Simulation summary

CaPt$_{7}$Bi$_{2}$P$_{2}$ (I4/mmm), Ni replacing Pt (Ni$_{\mathrm{Pt}}$) (12-fold site), 1 of 14 replaced by HSE06 => density of states within about 0.4 eV of the Fermi energy 0.292 states/eV per atom
ZrRh$_{5}$In$_{4}$ (P4/mmm), (1 1 0) face, 9.2 Å thick by HSE06 => calculated E$_{gap}$ 0.00 eV
GdZnPO (R$\bar{3}$m), (11$\bar{2}$0) face, 9.7 Å thick by PBEsol => maximum local spin moment 6.834 μ_B
L10 manganese aluminum, Sc replacing Al (Sc$_{\mathrm{Al}}$), 1 of 16 replaced by PBEsol => density of states within about 0.4 eV of the Fermi energy 0.630 states/eV per atom, degree of spin polarisation around E$_{F}$ -42.50 %, net spin magnetisation per cell 35.55 μ_B, maximum local spin moment 2.317 μ_B
Ba2Sr3Nb4O15 (P3m1) by MACE-MPA-0 (machine-learned potential) => ΔH$_{f}$ -3.01 eV per atom
LaPt$_{2}$Zn$_{2}$ (I4/mmm), (1 0 0) face, 4.0 Å thick by r2SCAN+SOC (remark: doubtful: it includes the strain energy of another functional's geometry) => E$_{surf}$ 1.24 J/m²
Ti$_{2}$WAl (Fm$\bar{3}$m), (1 1 0) face, 4.5 Å thick by HSE06 (remark: doubtful: it includes the strain energy of another functional's geometry) => E$_{surf}$ 2.43 J/m²
MnIr$_{2}$Co (I$\bar{4}$m2), (1 0 0) face, 7.3 Å thick by r²SCAN (remark: doubtful) => work function φ 4.77 eV
Gd$_{2}$Co$_{2}$B$_{3}$C (P1) by PBEsol => volumetric mass density 7.651 g/cm^3, average nearest-neighbor distance ⟨d$_{NN}$⟩ 1.928 Å, a-axis lattice constant 3.760 Å, unit cell dimension b 3.813 Å, unit-cell parameter c 7.317 Å, mean nearest-neighbor distance d$_{NN}$(C) 1.508 Å
Hf$_{2}$NbPd$_{9}$ (P4/mmm), Mo replacing Hf (Mo$_{\mathrm{Hf}}$), 1 of 4 replaced by PBEsol => density of states within about 0.4 eV of the Fermi energy 0.622 states/eV per atom, degree of spin polarisation around E$_{F}$ 26.66 %, net spin magnetisation per cell 4.135 μ_B, maximum local spin moment 2.068 μ_B
La$_{2}$RhSi$_{3}$ (P6/mmm), Ga replacing Si (Ga$_{\mathrm{Si}}$), 1 of 12 replaced by HSE06 => substitutional energy 0.51 eV
LiNbO3-type lithium tantalate, Zn replacing Ta (Zn$_{\mathrm{Ta}}$), 1 of 8 replaced by r²SCAN => a-axis lattice constant 5.135 Å, average distance from the dopant site to its 6 nearest neighbors 2.062 Å, atomic volume change ΔΩ/Ω$_{0}$ 0.604 %
MgHf$_{4}$N$_{5}$ (I4/m) by r²SCAN => ΔH$_{f}$ -1.93 eV per atom
Nb$_{2}$VSi$_{2}$ (P4/mbm), (1 0 1) face, 12.4 Å thick by HSE06 => calculated E$_{gap}$ 0.00 eV
hcp ruthenium (P6$_{3}$/mmc), substitutional Fe dopant (Fe$_{\mathrm{Ru}}$), 1 of 36 replaced by HSE12s => maximum local spin moment 3.749 μ_B
Ti2SnN (P63/mmc), Pb substituting for Sn, 1 in 8 by LDA => density of states within about 0.4 eV of the Fermi energy 0.642 states/eV per atom
Sr$_{2}$Zn$_{3}$ (Cmce), (1 1 0) face, 9.9 Å thick by HSE06 => calculated E$_{gap}$ 0.00 eV
Cs$_{2}$BaThS$_{4}$ (P2/m), As replacing S (As$_{\mathrm{S}}$) (next to 1 Th), 12.5% As substitution by r²SCAN => a-axis lattice constant 7.868 Å, unit cell dimension b 4.373 Å, unit-cell parameter c 8.547 Å, average distance from the dopant site to its nearest neighbor 2.989 Å, atomic volume change ΔΩ/Ω$_{0}$ 2.048 %
Ir$_{8}$Co (I4/mmm), (1 0 0) face, 8.0 Å thick by PBEsol => density of states within about 0.2 eV of the Fermi energy 1.229 states/eV per atom, degree of spin polarisation around E$_{F}$ -4.50 %, maximum local spin moment 1.083 μ_B
GeSi8C (Cm) by GFN1-xTB (tight binding) => G$_{Hill}$ 49.15 GPa, Young's modulus E in the Hill approximation 125.4 GPa, ν$_{H}$ 0.276, Vickers hardness H$_{V}$ from an empirical formula 7.421 GPa
Mo$_{3}$S$_{5}$Te (Cm), nanosheet, 1 layer thick by HISS => calculated E$_{gap}$ 2.20 eV
YbHg (Pm$\bar{3}$m), (1 1 0) face, 10.4 Å thick by r²SCAN => average nearest-neighbor distance ⟨d$_{NN}$⟩ 3.160 Å, film thickness (nucleus to nucleus) 7.863 Å, shortest nearest-neighbor distance 3.148 Å
Ta$_{5}$Ru$_{6}$Pt (Immm), (0 0 1) face, 6.3 Å thick by r²SCAN => work function φ 4.82 eV
Rb$_{2}$NiS$_{2}$ (Immm), (0 1 0) face, 10.7 Å thick by HSE06 => calculated E$_{gap}$ 1.41 eV